Computed values

## rubidium copper trifluoride [Pm-3m], on the lattice of RbMnF3
LAK results
DOS within ~0.4 eV of EF: 0.407 states/eV per atom

## Y3Al2 [P42/mnm], -1.2% uniaxial strain along [001]
PBE results
DOS within ~0.4 eV of EF: 1.196 states/eV per atom
energy relative to the unstrained structure: 0.955 meV per atom
stress along the uniaxial loading direction (positive for tension): -0.888 GPa